{"formula": "InGaBP3", "sg": "P3m1", "case": "+0.5% isotropic strain within the (0001) plane", "xc": "MN15", "calculated band gap [eV]": 2.49}
{"formula": "Cs2MgI3Cl", "sg": "Immm", "xc": "HSE06", "calculated band gap [eV]": 4.13}
{"formula": "Mn3Rh", "sg": "Pm-3m", "case": "+0.75% isotropic strain within the (001) plane", "xc": "HSE06", "remark": "doubtful: the cell isn't fully relaxed", "calculated band gap [eV]": 0.00}
{"formula": "MoCu2Ni", "sg": "P4/mmm", "xc": "PBEsol+DMFT", "calculated band gap [eV]": 0.00}